Crystal & Symmetry & Case & Method & Remark & Result \\
\hline
ordered Si0.5Sn0.5 & P3m1, No. 156 & - & PBEsol & - & Hill shear modulus 38.14 GPa; Young's modulus (Voigt–Reuss–Hill average) 94.84 GPa; second-order elastic constant C11 119.4 GPa; second-order elastic constant C12 36.98 GPa; second-order elastic constant C13 29.05 GPa \\
NbWMo & I4mm, No. 107 & - & RPBE & - & electronic DOS in a window of about ±0.2 eV centered on the Fermi energy 0.431 states/eV per atom; average Fermi velocity 7.662 10⁵ m/s \\
rhombohedral KNbO3 & R3m & -2.25% biaxial strain in the (0001) plane, other dimensions held & PBE & - & effective mass of electrons 0.56 mₑ \\
TaNbCN & P3m1, No. 156 & - & MACE-MPA-0 (machine-learned potential) & without LO-TO splitting & highest-frequency Γ mode without LO–TO splitting 464 cm^-1 \\